First-principles data

* TaNbS4 (P2/m): r²SCAN+rVV10 volume 20.0 A^3/atom
* Ca4Cu4TeSSe4 (P-1): MS2 calculated bandgap energy 0.90 eV
* KAlO2 (Pbca), +0.8% biaxial strain in the (001) plane: r²SCAN (remark: without LO-TO splitting) maximum zone-center phonon frequency (no LO-TO splitting) 918 cm⁻¹
* alpha-oxygen (O), uniaxially strained by +2% along [010], zero transverse strain: rev-vdW-DF2 (remark: doubtful: a reported test of magnetic order or of stability may not show what is said of it) net spin moment 1.00 μ_B/atom
* Ta4CoNi3Si4 (Pmm2): HSE ΔE_f -0.23 eV per atom
* ZnCdTaN3 (Cm): r²SCAN median photon energy of the optical transitions 6.252 eV
* CuAuSn8 (C222), +1.6% (010) biaxial strain: GGA-PBEsol average DOS within approximately ±0.2 eV of the Fermi level 0.458 states/eV per atom, strain energy per atom 3.128 meV atom⁻¹, avg. in-plane stress (+ = tension) 1.440 GPa
* ZrPtS4 (P2/m), -0.5% uniaxial strain parallel to [001]: PET-OMat-S+D3(BJ) (machine-learned potential) volume 19.9 A^3/atom